DFT results

C occupying the Si site at the SiO₂/Si(001) boundary, graded model, impurity sheet density 1.69×10¹⁴ cm⁻²; r2SCAN meta-GGA (remark: energies inside the oxide are probably several eV too high; an idealized interface; this method failed its lab check); energy relative to the main interface site (in place of Si, in the interior of Si): 0.68 eV; energy relative to the main interface site (in place of Si, in the sixth atomic layer of Si): 0.69 eV; energy relative to the main interface site (in place of Si, in the third atomic layer of Si): 0.38 eV; energy relative to the main interface site (in place of Si, in the second atomic layer of Si): 0.00 eV; energy relative to the main interface site (in place of Si, in the first atomic layer of Si): 2.48 eV; energy relative to the main interface site (in place of Si, in the interior of SiO2): 5.96 eV
interfacial C_N in ZrB₂(0001)/GaN(0001), impurity sheet density 2.85×10¹⁴ cm⁻²; HSE06 hybrid DFT (remark: a lone dopant may differ; an idealized interface; the same calculation in r2SCAN failed its lab check on Si and Ge); energy relative to the main interface site (in place of N, in the interior of GaN): 1.35 eV; energy relative to the main interface site (in place of N, in the fourth atomic layer of GaN): 0.72 eV; energy relative to the main interface site (in place of N, in the second atomic layer of GaN): 0.00 eV
Te-for-Ge/Si substitution at the NiSi₀.₅Ge₀.₅(010)/Si₀.₅Ge₀.₅(001) heterointerface, impurity sheet density 1.62×10¹⁴ cm⁻²; HSE06 hybrid DFT (remark: a nearly equal site gives another shift; a lone dopant may differ; an idealized interface; the same calculation in r2SCAN failed its lab check); energy relative to the main interface site (in place of Si, in the interior of Si0.5Ge0.5): 1.18 eV; energy relative to the main interface site (in place of Ge, in the third atomic layer of Si0.5Ge0.5): 0.49 eV; energy relative to the main interface site (in place of Si, in the second atomic layer of Si0.5Ge0.5): 0.03 eV; energy relative to the main interface site (in place of Ge, in the first atomic layer of Si0.5Ge0.5): 0.00 eV; energy relative to the main interface site (in place of Ge, in the interior of NiSi0.5Ge0.5): 0.56 eV
(001)-oriented MoSi₂ contact on (110)-oriented silicon, with selenium substituted for silicon at the interface, impurity sheet density 1.59×10¹⁴ cm⁻²; HSE06 hybrid DFT (remark: the contact is strongly strained; an idealized interface; the same calculation in r2SCAN failed its lab check); energy relative to the main interface site (in place of Si, in the interior of Si): 1.68 eV; energy relative to the main interface site (in place of Si, in the second atomic layer of Si): 0.36 eV; energy relative to the main interface site (in place of Si, in the first atomic layer of Si): 0.00 eV; energy relative to the main interface site (in place of Si, in the interior of MoSi2): 1.61 eV
interstitial hydrogen at the interface between SiO₂ and Si(001), in a structural model that includes a dimer, impurity sheet density 1.69×10¹⁴ cm⁻²; r2SCAN meta-GGA (remark: energies inside the oxide are probably several eV too high; an idealized interface; this method failed its lab check); energy relative to the main interface site (as an interstitial, in the interior of Si): 0.79 eV; energy relative to the main interface site (as an interstitial, in the interface): 0.00 eV; energy relative to the main interface site (in place of O, in the interface): 0.00 eV; energy relative to the main interface site (in place of O, in the interior of SiO2): 1.29 eV; energy relative to the main interface site (as an interstitial, in the interior of SiO2): 1.38 eV
(110)-oriented MoSi₂ contact on (111)-oriented silicon, with antimony substituted for silicon at the interface, impurity sheet density 1.95×10¹⁴ cm⁻²; HSE06 hybrid DFT (remark: the contact is strongly strained; an idealized interface; the same calculation in r2SCAN failed its lab check); energy relative to the main interface site (in place of Si, in the interior of Si): 0.93 eV; energy relative to the main interface site (in place of Si, in the third atomic layer of Si): 0.76 eV; energy relative to the main interface site (in place of Si, in the first atomic layer of MoSi2): 0.00 eV; energy relative to the main interface site (in place of Si, in the interior of MoSi2): 2.40 eV
Ge in place of Si at the interface of TiN(001) on Si(001), 1.35×10¹⁴ per cm²; r2SCAN meta-GGA (remark: an idealized interface; this method failed its lab check); energy relative to the main interface site (in place of Si, in the interior of Si): 0.16 eV; energy relative to the main interface site (in place of Si, in the seventh atomic layer of Si): 0.16 eV; energy relative to the main interface site (in place of Si, in the third atomic layer of Si): 0.10 eV; energy relative to the main interface site (in place of Si, in the second atomic layer of Si): 0.09 eV; energy relative to the main interface site (in place of Si, in the first atomic layer of Si): 0.00 eV
Zn substituting for Si at the interface between GaP and the Si(001) substrate, impurity sheet density 1.69×10¹⁴ cm⁻²; r2SCAN meta-GGA; energy relative to the main interface site (in place of Si, in the interior of Si): 0.85 eV; energy relative to the main interface site (in place of Si, in the seventh atomic layer of Si): 0.86 eV; energy relative to the main interface site (in place of Si, in the third atomic layer of Si): 0.86 eV; energy relative to the main interface site (in place of Si, in the second atomic layer of Si): 0.51 eV; energy relative to the main interface site (in place of Si, in the first atomic layer of Si): 0.00 eV
Be_Ga substitutional defect at the interface between Au(001) and GaAs(001), impurity sheet density 1.56×10¹⁴ cm⁻²; HSE06 hybrid DFT (remark: a nearly equal site gives another shift; an idealized interface; the same calculation in r2SCAN failed its lab check on Si and Ge); energy relative to the main interface site (in place of Ga, in the interior of GaAs): 0.54 eV; energy relative to the main interface site (in place of Ga, in the third atomic layer of GaAs): 0.00 eV; energy relative to the main interface site (in place of Ga, in the first atomic layer of GaAs): 0.02 eV
NiSi(001) film on Si(001) substrate, Pd on the Ni site at the interface, impurity sheet density 1.12×10¹⁴ cm⁻²; r2SCAN meta-GGA (remark: the contact is strongly strained; an idealized interface; this method failed its lab check); energy relative to the main interface site (as an interstitial, in the interior of Si): 1.94 eV; energy relative to the main interface site (in place of Si, in the first atomic layer of Si): 0.03 eV; energy relative to the main interface site (in place of Ni, in the third atomic layer of NiSi): 0.15 eV; energy relative to the main interface site (in place of Ni, in the fourth atomic layer of NiSi): 0.00 eV; energy relative to the main interface site (in place of Ni, in the interior of NiSi): 0.35 eV
S in place of Ge or Si at the interface of Si0.75Ge0.25 on Si(110), 1.19×10¹⁴ per cm²; HSE06 hybrid DFT (remark: the alloy is an ordered stand-in); energy relative to the main interface site (in place of Si, in the interior of Si): 0.10 eV; energy relative to the main interface site (in place of Ge, in the first atomic layer of Si0.75Ge0.25): 0.00 eV; energy relative to the main interface site (in place of Ge, in the second atomic layer of Si0.75Ge0.25): 0.00 eV; energy relative to the main interface site (in place of Ge, in the interior of Si0.75Ge0.25): -0.03 eV
B in place of Si at the interface of CoSi2(110) on Si(110), 1.59×10¹⁴ per cm²; r2SCAN meta-GGA (remark: another sort of site lies lower; the contact is strongly strained; an idealized interface; this method failed its lab check); energy relative to the main interface site (in place of Si, in the interior of Si): 0.59 eV; energy relative to the main interface site (in place of Si, in the fifth atomic layer of Si): 0.44 eV; energy relative to the main interface site (in place of Si, in the third atomic layer of Si): 0.20 eV; energy relative to the main interface site (in place of Si, in the second atomic layer of Si): 0.00 eV; energy relative to the main interface site (in place of Si, in the first atomic layer of Si): 0.14 eV; energy relative to the main interface site (in place of Si, in the interior of CoSi2): 1.44 eV